Pb2CdSTe2 (P-3m1, No. 164), (10-10) slab, d_slab = 11.3 Å / vdW-DF-cx (remark: doubtful: it includes the strain energy of another functional's geometry) / surface energy 0.6 J/m²
MgGeN2 (magnesium germanium nitride) (I-42d, No. 122), (1 1 0) slab, d_slab = 10.0 Å / HSE06 / electron affinity 2.9 eV
Au (Im-3m), Sb substituting for Au, 1 in 32 / r2SCAN / substitution energy 0.7 eV
HfTiGa4Al6 (I-42m) / r²SCAN+D3(BJ)-ATM / volume 17 Å³ per atom
MgTi2Pd4Zn (R-3m, No. 166), neutral Zn vacancy, 32-site supercell / N12 / density of states within about 0.4 eV of the Fermi level 0.935 states/eV per atom
alpha-tellurium dioxide (P41212, No. 92) / rev-vdW-DF2 / computed widest gap near the Fermi level 3.044 eV / computed gap between filled and empty levels 3.044 eV; vs measured: optical gap 3.75 eV (α)
NbW3Se7Te (P3m1) / GFN1-xTB (tight binding) / density of states within about 0.4 eV of the Fermi level 0.374 states/eV per atom
TaWMo14 (P4/mmm, No. 123), Mo-site Hf (site 3 of 5), 1 of 28 replaced / HSE06 / substitution energy -0.2 eV
Ge3Si2C (Cm, No. 8) / r2SCAN / lattice constant a 12.28 Å / lattice constant b 3.628 Å / lattice constant c 5.228 Å / density 4.507 g/cm³ / mean distance to the nearest neighbour 2.139 Å / β of the conventional cell 115.1 °
W5Ag2 (C2/m, No. 12) / EAM (force field) / volume 17 Å³ per atom
MnHgC4N4Se4 (P1, No. 1), Se-site P, 1 of 8 replaced / r²SCAN+rVV10 (remark: doubtful: the run may have ended in a false, metastable or unconverged electronic or spin state) / net spin moment of the cell 11 μB
ordered MoS0.25Te1.75 (P1, No. 1), neutral Mo vacancy (site 2 of 4), vs. pure elements, 24 atoms/cell / rVV10 / formation energy 2.6 eV
CaPS3 (R-3, No. 148) / r²SCAN+D3(BJ) / computed smallest direct gap 3.150 eV
Sc4TaP3N2 (Imm2, No. 44) / vdW-DF2 (remark: doubtful: the cell and its end members may not have kept one structure) / energy of mixing from Sc4TaN5 and Sc4TaP5 in the Immm structure 238.8 meV/atom
MoWCo3Pt4 (Cm, No. 8) / PBEsol / mean distance from W to its 12 nearest neighbours 2.666 Å / mean distance from Mo to its 12 nearest neighbours 2.668 Å
HfPd8Al2 (Immm, No. 71), (0 0 1) slab, d_slab = 12.2 Å / PBEsol / work function 4.8 eV